## H-passivated Si(100)-2×1 surface made up of H–Si–Si–H dimers, band of the Si-H stretch of SiH bonded to three Si (one mode per cell) at the reacting site after the step Si-H* + HfCp(NMe2)3 → Si-Hf(C5H5)(NMe2)2* + HNMe2, 1.2 nm² per periodic cell
PBEsol results
remark: the product may have lower forms
harmonic wavenumber: 2074 cm-1

## α-cristobalite SiO2(101) with 4.9 single silanols per nm², band of the Si-O stretch of OH bonded to Si (mixed with the motion of the slab's own bonds; one mode per cell) at the reacting site after the step O-H* + Ru(EtCp)(dmpd) → O-Ru(EtCp)* + Hdmpd (dmpd = 2,4-dimethylpentadienyl), 1.6 nm² cell
rev-vdW-DF2 results
remark: such values missed their lab check in r2SCAN+rVV10; the product may have lower forms
harmonic wavenumber: 892 cm-1